Simulation summary

Al7BSb8 (Imm2) by DFT-LDA (remark: doubtful: it includes the strain energy of another functional's geometry) -> AlSb–BSb mixing energy (P42/mnm endmembers as reference) 59.96 meV atom⁻¹